Computed values

When the gas-phase ion-pair formation e⁻ + Ta(NtBu)(NH2)3 → Ta(NtBu)(NH2)2⁺ + NH2⁻ + e⁻ is calculated with ωB97M-V//ωB97X-D3(BJ) (remark: not checked against measurements), the thermochemical threshold energy at 0 K is 10.10 eV.